SnSi₅C₆ (C2) (P = 5 GPa) was studied in DFT (PBEsol), where its electron band mass equals 0.29 m₀.

Within DFT (PBEsol), PtNiSi₂ (Pm) (under +4.5% shear between [100] and [010]) is found to have an electronic density of states near the Fermi level (within about 0.4 eV) of 0.290 states/eV per atom, a ΔE vs. the undeformed cell of 7.970 meV atom⁻¹ and a shear component of the stress tensor of 4.173 GPa.

CoNiGeSi (P2₁) was studied in r2SCAN meta-GGA, where its electronic density of states near the Fermi level (within about 0.2 eV) equals 0.442 states/eV per atom.

SrSnBi₂ (I4/mmm) (ε = +1.6% along [110], all other strain components zero) was studied in PET-OMAD-S (machine-learned potential), where its ΔE vs. the undeformed cell equals 1.740 meV atom⁻¹ and its uniaxial stress (+ tensile, − compressive) equals 1.123 GPa.

Within DFT (PBE), SiC₇ (P4̄3m) (+2.4% biaxial strain parallel to (001)) is found to have a ρ of 3.239 g/cm^3, an average nearest-neighbor distance ⟨d_NN⟩ of 1.651 Å, a minimum first-shell coordination distance d_min of C of 1.627 Å, a longest C bond length in the first coordination shell of 1.783 Å and a lattice strain perpendicular to the (001) planes of -0.946 %.

Within DFT (PBE), ordered Ge₀.₅Si₀.₅O₂ (Cmmm) (under +3% shear between [001] and [010]) is found to have an average nearest-neighbor distance ⟨d_NN⟩ of 1.813 Å, a minimum first-shell coordination distance d_min of O of 1.788 Å and a longest O bond length in the first coordination shell of 1.955 Å.

Within GLLB-SC, a 2D sheet of Hf₃S₄Se₂ (ε_yy = +1%, other strain components zero, y in-plane and ⊥ shortest lattice vector) is found to have a calculated lowest direct band-gap energy E_dir of 2.084 eV.

Within PET-OMat-S (machine-learned potential), AuGaTe₂ (R3̄m) is found to have a lowest optical-branch frequency at the BZ center (negative for an imaginary mode) of 41.80 cm^-1.

GaAlB2P4 (Pmm2) was studied in rev-vdW-DF2, where its heat of formation equals 0.30 eV per atom.

CoNi₂Cu₂ (R3m) was studied in EAM (force field), where its atomic volume equals 11.3 A^3/atom.

Within rigid-ion Morse (force field), Fe3AlO6 (R3) (+1.6% uniaxial strain along [0001]) is found to have an atomic volume of 9.2 A^3/atom.

FeIrMn₂ (Fm3̄m) (ε = +1% along [001], all other strain components zero) was studied in SevenNet-l3i5 (machine-learned potential), where its ΔE vs. the undeformed cell equals 1.384 meV atom⁻¹ and its uniaxial stress (+ tensile, − compressive) equals 3.491 GPa.